Simulation summary

hybrid DFT (HSE06) run on GeSi3 (P-4m2), interstitial Mo, an ordered alloy finished: shortest Mo–Si separation, defect charge 0 = 2.43 Å
DD-RSH-CAM run on 4H-SiC (P63mc), Mo on C's site, on the 2b site with 4 Si neighbours at a mean 1.88 Å finished: shortest Mo–Si separation, defect charge 0 = 2.19 Å, Δr(Mo) from the lattice site, q = 0 = 1.10 Å, shortest Mo–Si separation, defect charge -1 = 2.23 Å, Δr(Mo) from the lattice site, q = -1 = 1.11 Å